Simulation summary

Task: estimate the HSE06-D3(BJ)//r2SCAN+rVV10 result for the etch step (*Ge)3GeF + HF(g) + H2O(g) → (*Ge)2GeF2 + *GeH + H2O(g) (HF breaking the Ge-Ge back bond, with H2O as the proton's relay) on hydrogen-terminated germanium (111) with one Ge-H bond per top-layer atom (1.25 nm² supercell) (remark: its k-points omit Γ, so the gap may be too wide).
Answer: E_LUMO − E_vac of the slab (after the step, any gaseous product desorbed) -3.50 eV